First-principles data

At the vdW-DF-cx level, a neutral O interstitial in SrNi4SbAs2 (P4/mmm) (32-atom cell, from the pure elements) (remark: doubtful: it includes the strain energy of another functional's geometry) shows an energy of formation of -1.6 eV.

According to DFT (r2SCAN), Sb substituting for Pb (site 3 of 5) in Pb5SnS2Te4 (Pm) (1 in 10) has a unit-cell edge length a of 7.668 Å, a cell parameter along the b axis of 4.497 Å, a unit-cell parameter c of 11.08 Å, an average nearest-neighbor distance at the 6-coordinate dopant site of 3.136 Å and a volumetric strain based on volume per atom of -0.369 %.

According to SOGGA, a neutral Bi vacancy (next to 3 Au and 3 Cu) in AuCu3Sn2Bi2 (P3m1) (32-atom cell) has a density of states within about 0.4 eV of the Fermi energy of 0.410 states/eV per atom.

According to DFT-LDA, Ag1 Cu2 In2 Ni1 (No. 156) has a density of states within about 0.4 eV of the Fermi energy of 0.353 states/eV per atom.

At the PBEsol+DMFT level, Ni4 Pd4 Pt1 (No. 139) shows a max. long-lived d moment (PM state) of 0.530 Bohr magnetons, a largest instantaneous d-shell magnetic moment of 1.056 Bohr magnetons and a quasi-particle mass in units of the bare band mass of 2.123.

According to BEEF-vdW, Cu1 Mo1 O8 W1 Y1 (No. 1) has a median energy of optical excitations of 5.126 eV.

At the DFT (PBEsol) level, a v_P^{×} center (site 2 of 6) in Al1 In3 N1 P3 (No. 160) (48-atom cell, from the pure elements) shows an energy of formation of 3.4 eV.

At the HISS level, a v_O^{×} center in Cr2 O4 Ti1 (No. 15) (28-atom cell) shows a calculated maximum bandgap in the neighbourhood of the Fermi energy of 2.931 eV, a calculated E_LUMO − E_HOMO of 2.931 eV, a total magnetization of the cell of 0.000 Bohr magnetons and a maximum spin magnetic moment on a single atom of 3.275 Bohr magnetons.

At the DFT (PBEsol) level, B1 C3 K2 N3(010) (No. 43) (13.3 Å film) shows a calculated bandgap of 2.3 eV.

At the PET-OMat-S (machine-learned potential) level, Au2 S4 Sn1 Sr1 (No. 23) shows a formation energy per atom of -0.7 eV per atom.

According to DFT (r2SCAN), Sr substituting for Ca in Ca2Al2O5 (Ima2) (1 in 8) has a ΔE_sub of 0.5 eV.

At the rev-vdW-DF2 level, the (110) surface of Sr2Pb (Pnma) (9.1 Å film) shows a calculated bandgap of 0.0 eV.